DFT results

When wz-GaN with a cation-site Y concentration of 50% (stress-free, single Ga24Y24N48 special quasirandom structure, collective polarization reversal through the hexagonal-BN-like intermediate) is calculated with r2SCAN+rVV10 (remark: not checked against measurements), the energy barrier to polarisation reversal, ΔE_b is 142.6 meV per formula unit and the total energy change on polarization reversal with the dopant configuration frozen is 11.0 meV per formula unit.

When La,Ti-codoped polar orthorhombic (Pca2_1) ZrO2 with La on 6.25% and Ti on 3.12% of the cation sites and compensating vacancies on 1.56% of the O sites (σ = 0, Zr29La2TiO63 SQS (one configuration), homogeneous P reversal through Pbcm, O anions traversing the metal planes) is calculated with r²SCAN (remark: not checked against measurements), the energy barrier to polarisation reversal, ΔE_b is 129.3 meV per formula unit, the total energy change on polarization reversal with the dopant configuration frozen is 6.1 meV per formula unit and the P_s = ΔP/2 along the c axis is 69.3 μC/cm².

When polar orthorhombic (Pca21) ZrO2 ((111) film at 0% biaxial strain, lowest unconstrained path found for polarization reversal in 32 formula units) is calculated with HSE06 on r2SCAN+rVV10 geometries (remark: not checked against measurements), the energy barrier to polarisation reversal, ΔE_b is 40.9 meV per formula unit.

We ran HSE06 on r2SCAN+rVV10 geometries on polar Pca2₁ Hf0.5Zr0.5O2 containing Al on 6.25% of cation sites together with compensating O-site vacancies on 1.56% of O sites ((001) film, -3% biaxial strain, Hf15Zr15Al2O63 SQS cell, homogeneous polarization switching via the tetragonal phase) (remark: not checked against measurements) and found that its energy barrier to polarisation reversal, ΔE_b is 69.0 meV per formula unit.

When Si-doped polar orthorhombic HfO2 (Pca2₁) with Si on 6.25% of cation sites ((001) film, biaxial strain ε = 0%, one Hf30Si2O64 quasirandom cell, lowest-lying unconstrained +P to −P path found, 32 f.u.) is calculated with HSE06 on r2SCAN+rVV10 geometries (remark: not checked against measurements; the path passes a structure below both polar states), the energy barrier to polarisation reversal, ΔE_b is 6.8 meV per formula unit.

We ran HSE06 on r2SCAN+rVV10 geometries on polar Pca2₁ ZrO2 containing Sr on 3.12% of cation sites together with compensating O-site vacancies on 1.56% of O sites ((111) film, biaxial strain ε = +1%, one Zr31SrO63 quasirandom cell, lowest-lying unconstrained +P to −P path found, 32 f.u.) (remark: not checked against measurements) and found that its energy barrier to polarisation reversal, ΔE_b is 22.0 meV per formula unit.

When polar orthorhombic (Pca21) HfO2 with Ba on 9.38% of the cation sites and compensating vacancies on 4.69% of the O sites (stress-free, one quasi-random Hf29Ba3O61 cell, lowest unconstrained path found for polarization reversal in 32 formula units) is calculated with HSE06 on r2SCAN+rVV10 geometries (remark: not checked against measurements; a more distorted form of the stress-free polar phase is lower), the energy barrier to polarisation reversal, ΔE_b is 3.3 meV per formula unit.

We ran LDA on wurtzite ZnO with uncompensated vacancies on 6.25% of the O sites (stress-free, Zn48O45 cell, uniform polarization reversal through the layered hexagonal structure) (remark: not checked against measurements) and found that its energy barrier to polarisation reversal, ΔE_b is 139.2 meV per formula unit, its total energy change on polarization reversal with the dopant configuration frozen is 0.0 meV per formula unit and its P_s = ΔP/2 along the c axis is 89.8 μC/cm².

We ran r²SCAN on wurtzite AlN with Y on 16.7% of the cation sites ((0001) film at +2% biaxial strain, one quasi-random Al40Y8N48 cell, lowest unconstrained path found for polarization reversal in 48 formula units) (remark: not checked against measurements) and found that its energy barrier to polarisation reversal, ΔE_b is 56.7 meV per formula unit.

When polar Pca2₁ HfO2 containing Ca on 3.12% of cation sites together with compensating O-site vacancies on 1.56% of O sites ((111) film, +2% biaxial strain, Hf31CaO63 SQS cell, homogeneous polarization switching via the tetragonal phase) is calculated with LDA (remark: not checked against measurements; the tetragonal structure is no minimum here, so the path may pass by others), the energy barrier to polarisation reversal, ΔE_b is 43.7 meV per formula unit, the total energy change on polarization reversal with the dopant configuration frozen is 9.9 meV per formula unit and the P_s = ΔP/2 along the c axis is 47.6 μC/cm².

When polar orthorhombic (Pca21) ZrO2 with Mn on 3.12% of the cation sites and compensating vacancies on 1.56% of the O sites (stress-free, one quasi-random Zr31MnO63 cell, uniform polarization reversal through the tetragonal structure) is calculated with HSE06 on r2SCAN+rVV10 geometries (remark: not checked against measurements), the energy barrier to polarisation reversal, ΔE_b is 31.2 meV per formula unit.

When Ce-doped polar orthorhombic ZrO2 (Pca2₁) with Ce on 18.8% of cation sites (zero stress, single Zr26Ce6O64 SQS, homogeneous polarization switching via the tetragonal phase) is calculated with r2SCAN+rVV10 (remark: not checked against measurements), the energy barrier to polarisation reversal, ΔE_b is 9.5 meV per formula unit, the total energy change on polarization reversal with the dopant configuration frozen is 1.2 meV per formula unit and the P_s = ΔP/2 along the c axis is 42.4 μC/cm².

When wurtzite Al0.75Sc0.25N with Y on 16.7% of the cation sites ((0001) film at +1% biaxial strain, one quasi-random Al28Sc12Y8N48 cell, uniform polarization reversal through the layered hexagonal structure) is calculated with r²SCAN (remark: not checked against measurements), the energy barrier to polarisation reversal, ΔE_b is 194.6 meV per formula unit and the total energy change on polarization reversal with the dopant configuration frozen is -1.1 meV per formula unit.

When wz-Al0.75Sc0.25N with a cation-site Y concentration of 8.33% ((0001) film, biaxial strain ε = 0%, one Al32Sc12Y4N48 quasirandom cell, lowest-lying unconstrained +P to −P path found, 48 f.u.) is calculated with r²SCAN (remark: not checked against measurements), the energy barrier to polarisation reversal, ΔE_b is 62.4 meV per formula unit.

We ran GGA-PBEsol on polar orthorhombic (Pca21) HfO2 with Al on 3.12% of the cation sites and Nb on 3.12% of the cation sites (stress-free, one quasi-random Hf30AlNbO64 cell, lowest unconstrained path found for polarization reversal in 32 formula units) (remark: not checked against measurements) and found that its energy barrier to polarisation reversal, ΔE_b is 56.5 meV per formula unit.

When Si-doped polar orthorhombic ZrO2 (Pca2₁) with Si on 3.12% of cation sites (σ = 0, Zr31SiO64 SQS (one configuration), homogeneous P reversal through Pbcm, O anions traversing the metal planes) is calculated with LDA (remark: not checked against measurements), the energy barrier to polarisation reversal, ΔE_b is 138.1 meV per formula unit, the total energy change on polarization reversal with the dopant configuration frozen is 0.2 meV per formula unit and the P_s = ΔP/2 along the c axis is 71.5 μC/cm².

When wurtzite AlN with Lu on 33.3% of the cation sites ((0001) film at -1% biaxial strain, one quasi-random Al32Lu16N48 cell, uniform polarization reversal through the layered hexagonal structure) is calculated with r2SCAN+rVV10 (remark: not checked against measurements), the energy barrier to polarisation reversal, ΔE_b is 384.9 meV per formula unit, the total energy change on polarization reversal with the dopant configuration frozen is 2.3 meV per formula unit and the P_s = ΔP/2 along the c axis is 115.1 μC/cm².

We ran r2SCAN+rVV10 on polar Pca2₁ HfO2 containing Ba on 3.12% of cation sites together with compensating O-site vacancies on 1.56% of O sites ((111) film, biaxial strain ε = +1%, one Hf31BaO63 quasirandom cell, lowest-lying unconstrained +P to −P path found, 32 f.u.) (remark: not checked against measurements) and found that its energy barrier to polarisation reversal, ΔE_b is 53.6 meV per formula unit.

We ran r2SCAN+rVV10 on polar Pca2₁ Hf0.5Zr0.5O2 containing Sc on 6.25% of cation sites together with compensating O-site vacancies on 1.56% of O sites ((001) film, biaxial strain ε = -3%, one Hf15Zr15Sc2O63 quasirandom cell, lowest-lying unconstrained +P to −P path found, 32 f.u.) (remark: not checked against measurements; the path passes a structure below both polar states) and found that its energy barrier to polarisation reversal, ΔE_b is 26.2 meV per formula unit.

When polar o-HfO2 co-doped on the cation sublattice with In (6.25%) and Ta (6.25%) (zero stress, single Hf28In2Ta2O64 SQS cell, homogeneous polarization switching with polar and spacer layers interchanged) is calculated with GGA-PBEsol (remark: not checked against measurements), the energy barrier to polarisation reversal, ΔE_b is 75.1 meV per formula unit, the total energy change on polarization reversal with the dopant configuration frozen is 1.1 meV per formula unit and the P_s = ΔP/2 along the c axis is 54.1 μC/cm².

We ran LDA on polar orthorhombic (Pca21) HfO2 with Gd on 12.5% of the cation sites and Nb on 12.5% of the cation sites (stress-free, one quasi-random Hf24Gd4Nb4O64 cell, uniform polarization reversal through the tetragonal structure) (remark: not checked against measurements) and found that its energy barrier to polarisation reversal, ΔE_b is 43.9 meV per formula unit, its total energy change on polarization reversal with the dopant configuration frozen is -4.1 meV per formula unit and its P_s = ΔP/2 along the c axis is 56.3 μC/cm².

We ran r2SCAN+rVV10 on polar orthorhombic (Pca21) HfO2 with Y on 6.25% of the cation sites, compensating vacancies on 1.56% of the O sites and uncompensated vacancies on 1.56% of the O sites (stress-free, one quasi-random Hf30Y2O62 cell, uniform polarization reversal through the tetragonal structure) (remark: not checked against measurements) and found that its energy barrier to polarisation reversal, ΔE_b is 72.7 meV per formula unit, its total energy change on polarization reversal with the dopant configuration frozen is 26.7 meV per formula unit and its P_s = ΔP/2 along the c axis is 49.4 μC/cm².

We ran r²SCAN on polar orthorhombic (Pca21) ZrO2 with Mg on 3.12% of the cation sites and compensating vacancies on 1.56% of the O sites (stress-free, one quasi-random Zr31MgO63 cell, uniform polarization reversal with oxygen crossing the cation planes, through Pbcm) (remark: not checked against measurements) and found that its energy barrier to polarisation reversal, ΔE_b is 135.9 meV per formula unit, its total energy change on polarization reversal with the dopant configuration frozen is 0.0 meV per formula unit and its P_s = ΔP/2 along the c axis is 67.0 μC/cm².

We ran LDA on polar Pca2₁ HfO2 containing Sc on 6.25% of cation sites together with compensating O-site vacancies on 1.56% of O sites ((001) film, biaxial strain ε = -3%, one Hf30Sc2O63 quasirandom cell, lowest-lying unconstrained +P to −P path found, 32 f.u.) (remark: not checked against measurements; the path passes a structure below both polar states) and found that its energy barrier to polarisation reversal, ΔE_b is 27.6 meV per formula unit.

We ran HSE06 on r2SCAN+rVV10 geometries on w-GaN (uniform switching path through layered-hexagonal, (0001) film, ε_biax = -3%) (remark: not checked against measurements) and found that its energy barrier to polarisation reversal, ΔE_b is 696.8 meV per formula unit.

We ran r²SCAN on polar Pca2₁ ZrO2 containing Er on 6.25% of cation sites together with compensating O-site vacancies on 1.56% of O sites (zero stress, single Zr30Er2O63 SQS cell, homogeneous polarization switching with polar and spacer layers interchanged) (remark: not checked against measurements) and found that its energy barrier to polarisation reversal, ΔE_b is 32.6 meV per formula unit, its total energy change on polarization reversal with the dopant configuration frozen is 14.7 meV per formula unit and its P_s = ΔP/2 along the c axis is 45.9 μC/cm².

When wz-AlN with a cation-site Sc concentration of 8.33% (stress-free, single Al44Sc4N48 special quasirandom structure, collective polarization reversal through the hexagonal-BN-like intermediate) is calculated with r2SCAN+rVV10 (remark: not checked against measurements), the energy barrier to polarisation reversal, ΔE_b is 182.9 meV per formula unit and the total energy change on polarization reversal with the dopant configuration frozen is 0.0 meV per formula unit.

We ran HSE06 on r2SCAN+rVV10 geometries on wurtzite AlN with B on 8.33% of the cation sites ((0001) film at +2% biaxial strain, one quasi-random Al44B4N48 cell, lowest unconstrained path found for polarization reversal in 48 formula units) (remark: not checked against measurements) and found that its energy barrier to polarisation reversal, ΔE_b is 75.4 meV per formula unit.

When polar Pca2₁ Hf0.5Zr0.5O2 containing Mg on 3.12% of cation sites together with compensating O-site vacancies on 1.56% of O sites ((111) film, biaxial strain ε = +3%, one Zr16Hf15MgO63 quasirandom cell, lowest-lying unconstrained +P to −P path found, 32 f.u.) is calculated with r²SCAN (remark: not checked against measurements), the energy barrier to polarisation reversal, ΔE_b is 26.0 meV per formula unit.

We ran LDA on polar orthorhombic (Pca21) ZrO2 with Gd on 6.25% of the cation sites and compensating vacancies on 1.56% of the O sites ((111) film at +2% biaxial strain, one quasi-random Zr30Gd2O63 cell, uniform polarization reversal through the tetragonal structure) (remark: not checked against measurements; the tetragonal structure is distorted) and found that its energy barrier to polarisation reversal, ΔE_b is 15.6 meV per formula unit, its total energy change on polarization reversal with the dopant configuration frozen is 8.5 meV per formula unit and its P_s = ΔP/2 along the c axis is 43.2 μC/cm².

We ran r²SCAN on wurtzite ZnO with Sr on 16.7% of the cation sites (stress-free, one quasi-random Zn40Sr8O48 cell, lowest unconstrained path found for polarization reversal in 48 formula units) (remark: not checked against measurements) and found that its energy barrier to polarisation reversal, ΔE_b is 35.6 meV per formula unit.

We ran r2SCAN+rVV10 on polar Pca2₁ ZrO2 containing Al on 6.25% of cation sites together with compensating O-site vacancies on 1.56% of O sites ((001) film, biaxial strain ε = -1%, one Zr30Al2O63 quasirandom cell, lowest-lying unconstrained +P to −P path found, 32 f.u.) (remark: not checked against measurements) and found that its energy barrier to polarisation reversal, ΔE_b is 41.7 meV per formula unit.